DFT results

MgZn2Se3 [Cc] by DFT (r2SCAN) -> largest thickness-shear coupling k² 0.3 %, maximum effective transverse piezoelectric stress constant of a clamped thin film 0.10 C m⁻², highest figure of merit for piezoelectric energy harvesting 0.1 GPa
CuIn5Te8 [P-42m] by r2SCAN+rVV10 and r2SCAN -> largest thickness-shear coupling k² 1.0 %, maximum effective transverse piezoelectric stress constant of a clamped thin film 0.16 C m⁻², highest figure of merit for piezoelectric energy harvesting 0.22 GPa
LBO (lithium triborate) by DFT (r2SCAN) -> largest thickness-shear coupling k² 4.7 %, maximum effective transverse piezoelectric stress constant of a clamped thin film 0.70 C m⁻², highest figure of merit for piezoelectric energy harvesting 9.0 GPa
RbSc(SeO₃)₂ [P6₃mc] by DFT (r2SCAN) -> largest thickness-shear coupling k² 7.5 %, maximum effective transverse piezoelectric stress constant of a clamped thin film 0.22 C m⁻², highest figure of merit for piezoelectric energy harvesting 0.9 GPa